Calculated properties

gaseous Co(CO)2(NO)(OH2), name: aquadicarbonyl(nitrosyl)cobalt by B2GP-PLYP-D3(BJ)//ωB97X-D3(BJ) (remark: not checked against measurements; an electronic state is unsure) → vertical IP 8.20 eV
gaseous BMe2(hfac), name: (hexafluoroacetylacetonato)dimethylborane by PBE0-D3(BJ)//ωB97X-D3(BJ) (remark: not checked against measurements) → vertical IP 9.59 eV, adiabatic ionisation potential (AIP) 8.84 eV, electron affinity (vertical) 1.80 eV, adiabatic electron affinity 2.31 eV, vertical detachment energy of the anion 2.77 eV
gaseous TiCl4(thf), name: tetrachloro(tetrahydrofuran)titanium by B2GP-PLYP-D3(BJ)//ωB97X-D3(BJ) (remark: not checked against measurements) → vertical IP 10.53 eV, adiabatic ionisation potential (AIP) 9.43 eV, electron affinity (vertical) 1.84 eV, adiabatic electron affinity 2.38 eV, vertical detachment energy of the anion 2.75 eV
gaseous RuH(iPr-amd)(CO)2, name: dicarbonyl(N,N'-diisopropylacetamidinato)hydridoruthenium by ωB97M-V//ωB97X-D3(BJ) (remark: not checked against measurements) → vertical IP 7.28 eV, adiabatic ionisation potential (AIP) 7.02 eV, electron affinity (vertical) 0.48 eV, adiabatic electron affinity 0.78 eV, vertical detachment energy of the anion 1.53 eV
gaseous SeCl(NiPr2), name: chloro(diisopropylamido)selenium by PBE0-D3(BJ)//ωB97X-D3(BJ) (remark: not checked against measurements) → vertical IP 8.29 eV, adiabatic EA (anion relaxes to weakly associated fragments) 1.75 eV, vertical detachment energy of the anion (weakly bound fragments) 3.95 eV
gaseous CoF(iPr-amd), name: (N,N'-diisopropylacetamidinato)fluorocobalt by B2GP-PLYP-D3(BJ)//ωB97X-D3(BJ) (remark: not checked against measurements; not a one-electron transition, so may not be a spectrum's first strong band) → vertical IP 7.81 eV
gaseous MgCp(NCO), name: (cyclopentadienyl)(isocyanato)magnesium by CCSD(T)//ωB97X-D3(BJ) (remark: not checked against measurements) → vertical IP 9.38 eV, adiabatic ionisation potential (AIP) 8.93 eV, adiabatic electron affinity 0.43 eV, vertical detachment energy of the anion 1.30 eV
gaseous GaH2(hmds), name: (bis(trimethylsilyl)amido)dihydridogallium by ωB97M-V//ωB97X-D3(BJ) → vertical IP 8.82 eV
gaseous WO2Et2, name: diethyldioxotungsten by CCSD(T)//ωB97X-D3(BJ) (remark: not checked against measurements) → vertical IP 10.13 eV, IP_ad (cation rearranges during geometry optimization) 9.44 eV, electron affinity (vertical) 0.54 eV, adiabatic electron affinity 1.25 eV, vertical detachment energy of the anion 1.82 eV
gaseous TiH(vinyl)3, name: hydridotrivinyltitanium by B2GP-PLYP-D3(BJ)//ωB97X-D3(BJ) (remark: not checked against measurements) → vertical IP 9.08 eV, IP_ad (cation rearranges during geometry optimization) 5.83 eV, AEA (anion rearranges) 0.83 eV, vertical detachment energy of the rearranged anion 1.46 eV
gaseous AsH(NEtMe)2, name: bis(ethylmethylamino)arsine by r2SCAN-D4//ωB97X-D3(BJ) (remark: not checked against measurements) → vertical IP 7.18 eV, adiabatic ionisation potential (AIP) 6.96 eV
gaseous SiCl2(NHtBu), name: (tert-butylamido)dichlorosilicon by CCSD(T)//ωB97X-D3(BJ) (remark: not checked against measurements) → vertical IP 7.92 eV, adiabatic ionisation potential (AIP) 6.61 eV, electron affinity (vertical) 1.19 eV, adiabatic electron affinity 2.26 eV, vertical detachment energy of the anion 3.23 eV
gaseous YCl3(thf), name: trichloro(tetrahydrofuran)yttrium by r2SCAN-D4//ωB97X-D3(BJ) (remark: not checked against measurements) → vertical IP 9.74 eV, adiabatic ionisation potential (AIP) 9.45 eV, adiabatic electron affinity 0.45 eV, vertical detachment energy of the anion 1.19 eV
gaseous IrCp(vtms), name: (cyclopentadienyl)(vinyltrimethylsilane)iridium by r2SCAN-D4//ωB97X-D3(BJ) (remark: not checked against measurements) → vertical IP 6.38 eV, adiabatic ionisation potential (AIP) 6.19 eV, AEA (anion rearranges) 0.93 eV, vertical detachment energy of the rearranged anion 1.34 eV
gaseous SbMe2(NEt2), name: (diethylamido)dimethylantimony by CCSD(T)//ωB97X-D3(BJ) (remark: not checked against measurements) → vertical IP 7.69 eV, adiabatic ionisation potential (AIP) 7.16 eV
gaseous BBr3(NHMe2), name: tribromo(dimethylamine)boron by CCSD(T)//ωB97X-D3(BJ) (remark: not checked against measurements) → vertical IP 9.48 eV, adiabatic ionisation potential (AIP) 9.04 eV, adiabatic EA (anion relaxes to weakly associated fragments) 0.50 eV, vertical detachment energy of the anion (weakly bound fragments) 3.07 eV
gaseous NiMe2(cod), name: (1,5-cyclooctadiene)dimethylnickel by B2GP-PLYP-D3(BJ)//ωB97X-D3(BJ) (remark: not checked against measurements; the double hybrid and the other functionals disagree; spin-contaminated) → vertical IP 7.72 eV, adiabatic electron affinity -0.51 eV
gaseous GeMe3(NMe2), name: (dimethylamino)trimethylgermane by CCSD(T)//ωB97X-D3(BJ) (remark: not checked against measurements) → vertical IP 7.93 eV, adiabatic ionisation potential (AIP) 7.34 eV
gaseous MgCp(OSiMe3), name: (cyclopentadienyl)(trimethylsiloxo)magnesium by PBE0-D3(BJ)//ωB97X-D3(BJ) (remark: not checked against measurements) → vertical IP 8.54 eV, IP_ad (cation rearranges during geometry optimization) 8.49 eV, adiabatic electron affinity 0.26 eV, vertical detachment energy of the anion 1.07 eV
gaseous AlMe2(hmds), name: (bis(trimethylsilyl)amido)dimethylaluminium by r2SCAN-D4//ωB97X-D3(BJ) (remark: this method's mean absolute error is over its lab check's limit) → vertical IP 7.84 eV
gaseous Hf(NMe2)3(OSiH3), name: tris(dimethylamido)(siloxo)hafnium by ωB97M-V//ωB97X-D3(BJ) (remark: not checked against measurements) → vertical IP 7.98 eV, adiabatic ionisation potential (AIP) 7.19 eV
gaseous CoCp(PH3), name: (cyclopentadienyl)(phosphine)cobalt by CCSD(T)//ωB97X-D3(BJ) (remark: not checked against measurements) → vertical IP 6.63 eV, adiabatic ionisation potential (AIP) 6.46 eV
gaseous Fe(iPr-amd)2, name: bis(N,N'-diisopropylacetamidinato)iron by r2SCAN-D4//ωB97X-D3(BJ) (remark: not checked against measurements) → vertical IP 5.65 eV, adiabatic ionisation potential (AIP) 5.45 eV
gaseous PtF(acac), name: (acetylacetonato)fluoroplatinum by r2SCAN-D4//ωB97X-D3(BJ) (remark: not checked against measurements) → vertical IP 8.16 eV, adiabatic ionisation potential (AIP) 8.01 eV, electron affinity (vertical) 1.49 eV, adiabatic electron affinity 1.84 eV, vertical detachment energy of the anion 2.51 eV